At the transition-state theory on rev-vdW-DF2//r2SCAN+rVV10 (no better than guessing on published processes) level, the initial uptake of trichloro(cyclopentadienyl)hafnium after the inhibitor aniline (100 Pa; a layer with a one-molecule gap in each cell wherever it stays) on bare Cu(111) versus amorphous SiO2 with 4.1 OH per nm² (precursor at 10 Pa) (remark: this method missed its lab check on sticking probabilities; first steps on ideal surfaces, not a film's selectivity; one patch of a glass that a learned potential made; the limits are for a further step that takes 1 s or no time; the slab has a lower form; this approach missed its lab check on selectivity; uptake on Cu(111) may be too low; uptake on SiO2 may be too low) shows a lower estimate of log10 of the relative uptake rate, Cu(111) vs. SiO2, at T = 150 °C of -7.4, a lower estimate of log10 of the relative uptake rate, Cu(111) vs. SiO2, at T = 250 °C of -8.1, a lower estimate of log10 of the relative uptake rate, Cu(111) vs. SiO2, at T = 350 °C of -8.6, an upper limit of log10(R_Cu(111)/R_SiO2) for uptake at 150 °C of 2.1, an upper limit of log10(R_Cu(111)/R_SiO2) for uptake at 250 °C of 2.4 and an upper limit of log10(R_Cu(111)/R_SiO2) for uptake at 350 °C of 2.3.